Simulation summary

r2SCAN ΔSCF on r2SCAN+rVV10 geometries gives a C atom (in a molecule with no bond to the surface; bonded to 2 H, O and C; one of 4 alike) of intact adsorbed Si(OEt)4 on amorphous SiO2 with 4.1 OH per nm² (coverage 0.69 per nm²) (remark: its lab check passed, but had no case like this; one small patch, and a learned potential made the glass; the surface is metastable, as it has a lower form) a BE(C 1s) relative to E_vac of the surface prior to adsorption (single-line experimental calibration) of 292.21 eV.